Computed values

ordered In0.5Ga0.5Bi (P3m1) was studied in MACE-MPA-0 (machine-learned potential), where its mean atomic volume equals 35.9 Å3/atom. Within r2SCAN meta-GGA, Mg1 Sr7 (P-6m2) is found to have a D_calc of 2.573 g/cm3, a mean NN distance of 4.123 Å, a lattice parameter a of 8.376 Å, a c lattice constant of 6.774 Å, a Sr–neighbour distance averaged over the 12 closest atoms of 4.178 Å and a Mg–neighbour distance averaged over the 12 closest atoms of 4.156 Å.